DFT results

## clean monoclinic ZrO2(-111) slab, surface Zr atom (bonded to 6 O, and to O of the adsorbate; 1.3 Å below the adsorbate-free surface's top heavy atom) beside intact adsorbed MeOH, surface coverage 0.75 nm⁻²
r2SCAN ΔSCF on r2SCAN+rVV10 geometries results
remark: its lab check passed, but had no case like this; less sure for a transition metal in a compound
Zr 3d5/2 binding energy shift relative to the substrate peak: 0.06 eV
initial-state contribution to the substrate-referenced zirconium 3d5/2 binding-energy shift: -0.03 eV
Zr 3d5/2 final-state shift vs. the substrate line: 0.09 eV